DFT results

Calculations on Pb2ScTaO6 (lead scandium tantalate) (space group Pmm2) with r²SCAN+rVV10 yield a calculated band gap of 2.94 eV.
Calculations on RuVBa2O6 (space group P4/mmm) (+1.2% shear, axes [100] and [001]) with r²SCAN (remark: doubtful) yield a net moment of 0.20 μB per atom.